When orthorhombic Hf3NbC2N2 (Pmm2, #25) is calculated with r²SCAN+rVV10 (remark: doubtful: it includes the strain energy of another functional's geometry), the formation energy is -1.54 eV/atom.